DFT results

| formula | space group | theory | remark | highest phonon wavenumber at q = 0 (without LO–TO splitting) [cm^-1] |
|---|---|---|---|---|
| AlIn3PSb3 | No. 160 | PBEsol | without LO-TO splitting | 406 |
| TiFeCoGa | F-43m | vdW-DF3-opt2 | without LO-TO splitting | 276 |
| Zr2N2O | No. 12 | SevenNet-l3i5 (machine-learned potential) | without LO-TO splitting | 652 |
| Zn2AgZr | No. 225 | PBEsol+SOC | without LO-TO splitting | 214 |